Computed values

- Ag2MgGeSe4 [I-4]: r²SCAN+rVV10 mass density 5.13 g cm⁻³, decomposition energy ΔE$_d$ (compound minus competing phases) 29 meV atom⁻¹, E$_{coh}$ per atom 3.40 eV atom⁻¹